Calculated properties

Q: What does LAK give for Ti substituting for Mg in AlB2-type MgB2 (P6/mmm) (1 in 8)?
A: The N(E) within ~0.4 eV of EF is 0.220 states/eV per atom.

Q: What does DFT-HSE06 give for substitutional tellurium on the bismuth site (Te_Bi) (next to 4 Bi and 4 La) in LaGaBi2 (P6/mmm, #191) (1 out of 24)?
A: The N(E) within ~0.4 eV of EF is 0.213 states/eV per atom.

Q: What does BEEF-vdW give for Cu2SiTe3 (Cm, #8)?
A: The N(E) within ~0.4 eV of EF is 0.217 states/eV per atom.

Q: What does HSE12s give for substitutional copper on the indium site (Cu_In) in Ni3Sn-type Ti3In (x_Cu = 25%)?
A: The N(E) within ~0.4 eV of EF is 0.916 states/eV per atom.

Q: What does DFT-PBEsol give for Mg3CuAl3Ge2 (P31m, #157)?
A: The N(E) within ~0.4 eV of EF is 0.276 states/eV per atom.

Task: estimate the DFT-HSE06 result for substitutional tin on the magnesium site (Sn_Mg) in MgYPd2 (P4/mmm, #123) (1 out of 8).
Answer: N(E) within ~0.4 eV of EF 0.346 states/eV per atom

Task: estimate the TM result for substitutional silver on the ruthenium site (Ag_Ru) in RuRhNi2Al4 (P4/mmm, #123) (1 out of 4).
Answer: N(E) within ~0.4 eV of EF 0.454 states/eV per atom

Task: estimate the AM05 result for substitutional lead on the bismuth site (Pb_Bi) (7-fold site) in La3HfBi5 (P6_3/mcm, #193) (x_Pb = 10%).
Answer: N(E) within ~0.4 eV of EF 0.404 states/eV per atom

Task: estimate the DFT-PBEsol result for substitutional ruthenium on the tantalum site (Ru_Ta) in LiBa3Ta2O9 (P-3m1, #164) (1 out of 6).
Answer: N(E) within ~0.4 eV of EF 0.408 states/eV per atom

Q: What does rev-vdW-DF2 give for ZrTiNb2I12 (C2/m, #12)?
A: The N(E) within ~0.4 eV of EF is 0.872 states/eV per atom, the DOS spin polarization near EF is 6.05 % and the maximum local spin moment is 0.157 μB.

Q: What does DFT-PBEsol give for neutral boron in an interstitial position (B_i) in HfRhAs (Pnma, #62) (periodic cell with 24 atoms)?
A: The N(E) within ~0.4 eV of EF is 0.375 states/eV per atom.

Task: estimate the DFT-r2SCAN result for BaLaSr2Zn (Cmcm, #63).
Answer: N(E) within ~0.4 eV of EF 1.135 states/eV per atom and energy relative to the composition-weighted average of Ba2Sr2Zn and La2Sr2Zn in their I4/mmm forms 33.44 meV/atom

Task: estimate the DFT (LDA) result for InSnO2 (C2/m).
Answer: N(E) within ~0.4 eV of EF 0.138 states/eV per atom

Task: estimate the BEEF-vdW result for neutral aluminum on the tantalum site (Al_Ta) in Ta2Zn3Al3 (Pmmm, #47) (periodic cell with 32 atoms).
Answer: N(E) within ~0.4 eV of EF 0.319 states/eV per atom

Q: What does mBEEF give for Ta3Sn (P4/mmm, #123)?
A: The N(E) within ~0.4 eV of EF is 0.691 states/eV per atom.

Task: estimate the r²SCAN-L result for substitutional zirconium on the scandium site (Zr_Sc) in ScPdIn5 (P4/mmm, #123) (1 out of 4).
Answer: N(E) within ~0.4 eV of EF 0.413 states/eV per atom

Q: What does DFT-HSE06 give for a neutral platinum vacancy (V_Pt) in Pt2NiGe4 (R-3m, #166) (periodic cell with 28 atoms)?
A: The N(E) within ~0.4 eV of EF is 0.296 states/eV per atom.

Task: estimate the r²SCAN+SOC result for Nb substituting for Ta in TaTcIrAl (F-43m) (25% Nb).
Answer: N(E) within ~0.4 eV of EF 0.053 states/eV per atom

Task: estimate the HISS+SOC result for alpha-TiCr2.
Answer: N(E) within ~0.4 eV of EF 0.351 states/eV per atom

Q: What does r²SCAN+SOC give for substitutional cadmium on the silver site (Cd_Ag) in Sc3AgIn2 (P-3m1, #164) (1 out of 6)?
A: The N(E) within ~0.4 eV of EF is 0.737 states/eV per atom.

Task: estimate the r²SCAN+SOC result for a neutral palladium vacancy (V_Pd) (next to 4 Sb) in BaPd2PSb (I4/mmm, #139) (periodic cell with 30 atoms).
Answer: N(E) within ~0.4 eV of EF 0.406 states/eV per atom

Q: What does DFT-PBEsol give for TiNbMo2 (Fm-3m)?
A: The N(E) within ~0.4 eV of EF is 1.119 states/eV per atom.

Task: estimate the DFT-r2SCAN result for neutral tantalum on the molybdenum site (Ta_Mo) (next to 4 Mo and 4 Ta) in TaNbMo2 (Pmmm, #47) (periodic cell with 32 atoms).
Answer: N(E) within ~0.4 eV of EF 0.727 states/eV per atom

Q: What does TASK give for neutral silver on the magnesium site (Ag_Mg) in MgPd2Ag (P4/mmm, #123) (periodic cell with 32 atoms)?
A: The N(E) within ~0.4 eV of EF is 0.280 states/eV per atom.